MnRhCoGa (F-43m) by DFT-r2SCAN (remark: without LO-TO splitting) → ω_max(Γ) 253 cm⁻¹
Co4Ni8Cu (C2/m) by PET-OMat-S (machine-learned potential) (remark: without LO-TO splitting) → ω_max(Γ) 276 cm⁻¹
AgAuSn (F-43m) by SevenNet-l3i5 (machine-learned potential) (remark: without LO-TO splitting) → ω_max(Γ) 105 cm⁻¹
Ta2AuAl (I4/mmm) by DFT-PBEsol (remark: without LO-TO splitting) → ω_max(Γ) 312 cm⁻¹